First-principles data

ordered Mg₀.₄Cd₀.₂Zn₀.₄Te in I4̄m2, No. 119
functional: revTPSS
remark: doubtful: it includes the strain energy of another functional's geometry
formation energy: -0.57 eV per atom

titanium tin tantalum sulfide TiSnTaS₆ in R3, No. 146
functional: HSE06+D3(BJ)
formation energy: -1.08 eV per atom

intermetallic CoAu₃Al₄ in P3̄m1, No. 164
functional: LDA
formation energy: -0.36 eV per atom

rubidium potassium phosphide RbK₂P in P4/mmm, No. 123, P4/mmm order with 67% unlike pairs
functional: SevenNet-l3i5 (machine-learned potential)
formation energy: -0.02 eV per atom

intermetallic AgPt₂CoAl₄ in Cmmm, No. 65
functional: LDA
remark: doubtful: it includes the strain energy of another functional's geometry
formation energy: -0.62 eV per atom

ordered GaSb₀.₅PAs₀.₅ in Pmm2, No. 25
functional: PET-MAD-S 1.6 (machine-learned potential)
formation energy: -0.04 eV per atom

Zr2MoAu in P4/mmm
functional: SCAN
remark: doubtful: it includes the strain energy of another functional's geometry
formation energy: -0.49 eV per atom

lead zinc telluride PbZn₃Te₄ in I4̄2m, No. 121
functional: PET-OMAD-S+D3(BJ) (machine-learned potential)
formation energy: -0.17 eV per atom

Ti2Zn3Al3 in Pmmm
functional: mBEEF
remark: doubtful: it includes the strain energy of another functional's geometry
formation energy: -0.39 eV per atom

ReTe2 in P-6m2
functional: r²SCAN+rVV10
formation energy: 0.17 eV per atom

CdPtSn in F-43m
functional: PBEsol
formation energy: -0.41 eV per atom

intermetallic Ru₂MoAl₇Co in Cm, No. 8
functional: vdW-DF2
formation energy: -0.42 eV per atom